DFT results

| Crystal | Symmetry | Theory | Result |
|---|---|---|---|
| Sr4Ti5Si4O22 | C2/m | DFT-r2SCAN | mean net atomic charge of Sr from Bader analysis 1.67 e; mean net atomic charge of Ti from Bader analysis 2.35 e; mean net atomic charge of Si from Bader analysis 3.32 e; mean net atomic charge of O from Bader analysis -1.44 e |
| Rb2CaCuCl5 | Cmc21 | r²SCAN+rVV10 | mean net atomic charge of Rb from Bader analysis 0.86 e; mean net atomic charge of Ca from Bader analysis 1.59 e; mean net atomic charge of Cu from Bader analysis 0.61 e; mean net atomic charge of Cl from Bader analysis -0.78 e |
| Sc$_2$Zr$_5$O$_{13}$ | R3, rhombohedral | DFT-r2SCAN | mean net atomic charge of Sc from Bader analysis 2.13 e; mean net atomic charge of Zr from Bader analysis 2.69 e; mean net atomic charge of O from Bader analysis -1.36 e |
| Hf3Mo2Ag | P4/mmm | DFT-r2SCAN | mean net atomic charge of Hf from Bader analysis 1.13 e; mean net atomic charge of Mo from Bader analysis -1.15 e; mean net atomic charge of Ag from Bader analysis -1.10 e |
| Hf$_3$Co$_8$Zn | R3m, rhombohedral | DFT-r2SCAN | mean net atomic charge of Hf from Bader analysis 1.49 e; mean net atomic charge of Co from Bader analysis -0.56 e; mean net atomic charge of Zn from Bader analysis 0.03 e |
| YAg2BiS4 | P2/m | DFT-r2SCAN | mean net atomic charge of Ag from Bader analysis 0.50 e; mean net atomic charge of Y from Bader analysis 2.03 e; mean net atomic charge of Bi from Bader analysis 1.35 e; mean net atomic charge of S from Bader analysis -1.10 e |
| C$_{18}$H$_{28}$CuF$_2$N$_4$O$_6$ | P$\bar{1}$, triclinic | r²SCAN+rVV10 | mean net atomic charge of N from Bader analysis -1.14 e; mean net atomic charge of H from Bader analysis 0.25 e; mean net atomic charge of Cu from Bader analysis 1.09 e; mean net atomic charge of C from Bader analysis 0.31 e; mean net atomic charge of O from Bader analysis -1.28 e; mean net atomic charge of F from Bader analysis -0.69 e |
| AgMnAs$_2$O$_7$ | C2, monoclinic | r²SCAN+U | mean net atomic charge of Ag from Bader analysis 0.81 e; mean net atomic charge of Mn from Bader analysis 1.92 e; mean net atomic charge of As from Bader analysis 2.83 e; mean net atomic charge of O from Bader analysis -1.20 e |